We ran r2SCAN on Ba3Ta4O12 [Im-3m] and found that its absorption of a small sphere in water (400 to 700 nm) is 2.0 μm²/μm³ and its absorption of a small sphere in water (700 to 1350 nm) is 43 μm²/μm³.
We ran r2SCAN on Ni4N [Pm-3m] and found that its absorption of a small sphere in water (400 to 700 nm) is 20 μm²/μm³ and its absorption of a small sphere in water (700 to 1350 nm) is 7.3 μm²/μm³.
When RaHg4F12 [Im-3m] is calculated with r2SCAN, the absorption of a small sphere in water (400 to 700 nm) is 3.8 μm²/μm³ and the absorption of a small sphere in water (700 to 1350 nm) is 42 μm²/μm³.